Calculations on the (11-20) facet of Ga2Al3P3As2 in R3m (d_slab = 7.9 Å) with GGA-PBE yield an IP of 5.42 eV.
Calculations on a substitutional antimony impurity at the zirconium site in HfTiZr2O8 in C222 (site fraction 1/6) with GGA-PBEsol yield a total magnetic moment per cell of 1 μ_B and a largest local spin magnetic moment μ_spin of 0.118 μ_B.
With rev-vdW-DF2, we obtain for As substituting for Se (next to 2 Hf and 1 Sn) in HfSnSe4 in P2/m (1 in 16) (remark: doubtful: it includes the strain energy of another functional's geometry) an energy of substitution of 1.47 eV.
With PBE+D3(BJ), we obtain for a 2D slab of WMoTe4 in Pmn2_1 (layer count 2) an average DOS within approximately ±0.2 eV of the Fermi level of 0.236 states/eV per atom.